First-principles data

[r²SCAN] Ti4MoCu3 in P4/mmm, Nb_{Mo}, 1 out of 4: D(E) averaged from about 0.4 eV below to about 0.4 eV above EF = 0.889 states/eV per atom, degree of spin polarisation around EF = 5.08 %, total magnetic moment per cell = 9.366 Bohr magnetons, maximum local spin moment = 0.776 Bohr magnetons
[r2SCAN+D3(BJ)] Sc2InS in R-3m, (11-20) surface, 7.1 Å film: workfunction = 3.15 eV
[r²SCAN] HfCuAl2 in P4/mmm, Ti_{Hf}, 1 out of 8: D(E) averaged from about 0.4 eV below to about 0.4 eV above EF = 0.361 states/eV per atom
[MACE-MPA-0 (machine-learned potential)] CoPtNi2Si5 in P3m1, (11-20) surface, 7.5 Å film: surface energy γ = 1.47 J/m^2